First-principles data

With HISS, we obtain for an O dangling bond (backed by one Si) with added H near the interface of SiO2 on Si(110) (5.8 Å into the amorphous SiO2 from interface 1) (remark: one site in one model; shallow levels aren't counted; a lower structure may be missing) a stable charge state throughout the Si band gap of 0.00 e.